(100) monoclinic Y4CoAg surface [No. 15], 12.2 Å film by vdW-DF-C09 (remark: doubtful: it includes the strain energy of another functional's geometry) → surface energy 1.49 J/m²
(11-20) rhombohedral Ti2RhC surface [No. 166], 7.4 Å film by AM05 → density of states within about 0.2 eV of the Fermi level 0.768 states/eV per atom
triclinic Ca4TiN4 [No. 2], Bi dopant on a Ti site, 1 in 4 by LDA → net spin moment of the cell 0.983 μB, largest spin moment on one atom 0.252 μB
Ca2Ni2Zn [Immm], (100) surface, 4.1 Å film by rev-vdW-DF2 (remark: doubtful: it includes the strain energy of another functional's geometry) → surface energy 1.00 J/m²
Au2Sb [P63/mmc], (11-20) surface, 6.2 Å film by rev-vdW-DF2 → computed band gap 0.00 eV
cubic TiPdNi4 [No. 216], neutral Ti-on-Pd antisite defect, 24-atom cell by r2SCAN+rVV10 → density of states within about 0.4 eV of the Fermi level 0.863 states/eV per atom
rhombohedral CuNiAl12 [No. 148] by WC → volume 15.2 Å³ per atom
(100) tetragonal TiWCu surface [No. 129], 6.3 Å film by r2SCAN+D3(BJ) → density of states within about 0.2 eV of the Fermi level 0.941 states/eV per atom